PET-OMAD-S+D3(BJ) (machine-learned potential) gives Mg2CdZnO4 (space group I-42m) (remark: without LO-TO splitting) a highest zone-center phonon frequency of 537 cm⁻¹.
MACE-MPA-0 (machine-learned potential) predicts that trigonal ZnFeBaF6 (space group P312, #149) (remark: without LO-TO splitting) has a highest zone-center phonon frequency of 402 cm⁻¹.
rVV10 gives rhombohedral V2CSe2 (space group R-3m, #166) (same cell size and shape as Nb2CSe2) (remark: without LO-TO splitting) a highest zone-center phonon frequency of 467 cm⁻¹.
rVV10 gives trigonal TiHf3Se5Te3 (space group P3m1, #156) (remark: without LO-TO splitting) a highest zone-center phonon frequency of 260 cm⁻¹.
MACE-MPA-0 (machine-learned potential) gives tetragonal Zn2IrY3 (space group P4/mmm, #123) (remark: without LO-TO splitting) a highest zone-center phonon frequency of 165 cm⁻¹.
MACE-MPA-0 (machine-learned potential) gives Sc2TeS (space group P63/mmc) (remark: without LO-TO splitting) a highest zone-center phonon frequency of 288 cm⁻¹.
HSE06 hybrid DFT gives cubic VAlO4 (space group F-43m, #216) (+1% (001) biaxial strain) (remark: without LO-TO splitting) a highest zone-center phonon frequency of 1072 cm⁻¹.
MACE-MPA-0+D3(BJ) (machine-learned potential) gives In2TeS4 (space group C2/m) (remark: without LO-TO splitting) a highest zone-center phonon frequency of 334 cm⁻¹.